ωB97X-D3(BJ) run on gaseous SiMe2(vinyl), name: dimethyl(vinyl)silicon finished: minimum center–ligand bond length r(Si–C) = 1.853 Å, maximum centre-to-ligand Si–C distance = 1.877 Å, smallest C–Si–C bond angle = 111 deg, largest C–Si–C bond angle = 112 deg